crystal & space group & theory & result \\
\hline
La3Fe7Al2 & R-3m & r²SCAN & 5d-projected local density of states at the Fermi level per eV per lanthanum atom 0.56; 4f-projected local density of states at the Fermi level per eV per lanthanum atom 0.083; 3d-projected local density of states at the Fermi level per eV per iron atom 0.66; 3p-projected local density of states at the Fermi level per eV per aluminum atom 0.23 \\
Mg5Au & Cmcm & r²SCAN & 5d-projected local density of states at the Fermi level per eV per gold atom 0.031 \\
PdSi3As2 & P1 & r²SCAN & 4d-projected local density of states at the Fermi level per eV per palladium atom 0.006; 3p-projected local density of states at the Fermi level per eV per silicon atom 0.014; 4s-projected local density of states at the Fermi level per eV per arsenic atom 0.002; 4p-projected local density of states at the Fermi level per eV per arsenic atom 0.015 \\
La2MnInSe5 & Cmc21 & r2SCAN+rVV10 & 5d-projected local density of states at the Fermi level per eV per lanthanum atom 0.022; 4f-projected local density of states at the Fermi level per eV per lanthanum atom 0.007; 3d-projected local density of states at the Fermi level per eV per manganese atom 0.038; 5s-projected local density of states at the Fermi level per eV per indium atom 0.088; 5p-projected local density of states at the Fermi level per eV per indium atom 0.017; 4p-projected local density of states at the Fermi level per eV per selenium atom 0.027 \\
Sr2NiPt3Sn4 & P-4m2 & r²SCAN & 4d-projected local density of states at the Fermi level per eV per strontium atom 0.41; 3d-projected local density of states at the Fermi level per eV per nickel atom 0.68; 5d-projected local density of states at the Fermi level per eV per platinum atom 0.25; 5s-projected local density of states at the Fermi level per eV per tin atom 0.042; 5p-projected local density of states at the Fermi level per eV per tin atom 0.44 \\
CeBi2Cu2O4S2 & I4/mmm & r²SCAN & 3p-projected local density of states at the Fermi level per eV per sulfur atom 0.63 \\
Ta3WSe2S6 & Imm2 & r2SCAN+rVV10 & 5d-projected local density of states at the Fermi level per eV per tantalum atom 0.51; 5d-projected local density of states at the Fermi level per eV per tungsten atom 0.59; 4p-projected local density of states at the Fermi level per eV per selenium atom 0.089; 3p-projected local density of states at the Fermi level per eV per sulfur atom 0.087 \\
Fe4Rh5Pd2 & C2/m & r²SCAN & 3d-projected local density of states at the Fermi level per eV per iron atom 0.53; 4d-projected local density of states at the Fermi level per eV per rhodium atom 0.51; 4d-projected local density of states at the Fermi level per eV per palladium atom 0.47 \\
LaNiZn2Al & Imm2 & r²SCAN & 5d-projected local density of states at the Fermi level per eV per lanthanum atom 1.16; 4f-projected local density of states at the Fermi level per eV per lanthanum atom 0.12; 3d-projected local density of states at the Fermi level per eV per nickel atom 0.69; 3d-projected local density of states at the Fermi level per eV per zinc atom 0.015; 3p-projected local density of states at the Fermi level per eV per aluminum atom 0.77 \\
WPd6Al & P4/mmm & r²SCAN & 5d-projected local density of states at the Fermi level per eV per tungsten atom 1.96; 4d-projected local density of states at the Fermi level per eV per palladium atom 0.25; 3p-projected local density of states at the Fermi level per eV per aluminum atom 0.45 \\
Sc4Ir2In5 & P2/m & r²SCAN & 3d-projected local density of states at the Fermi level per eV per scandium atom 0.65; 5d-projected local density of states at the Fermi level per eV per iridium atom 0.24; 5s-projected local density of states at the Fermi level per eV per indium atom 0.045; 5p-projected local density of states at the Fermi level per eV per indium atom 0.41 \\
Ti6FeTe2 & P-62m & r²SCAN & 3d-projected local density of states at the Fermi level per eV per titanium atom 0.93; 3d-projected local density of states at the Fermi level per eV per iron atom 0.59; 5s-projected local density of states at the Fermi level per eV per tellurium atom 0.006; 5p-projected local density of states at the Fermi level per eV per tellurium atom 0.035 \\